Computed values

Within HSE06@PBE, GaAlS3 (Cm) is found to have a calculated VBM–CBM gap of 2.22 eV.